First-principles data

Q: What does DD-RSH-CAM give for a Re substitutional on vanadium in CaV2O6 in C2/m (with 25% rhenium) (remark: doubtful)?
A: The calculated largest gap near E_F is 2.980 eV.

Task: estimate the PET-OMat-S (machine-learned potential) result for a neutral P-site vacancy (site 1 of 4) in ordered In0.625Ga0.375P0.5As0.5 in R3m (relative to the pure elements, supercell of 48 atoms).
Answer: defect formation energy 2.07 eV